First-principles data

HfTi4C5 in I4/mmm, no. 139 was studied in optB88-vdW, where its average DOS within approximately ±0.2 eV of the Fermi level equals 0.146 states/eV per atom.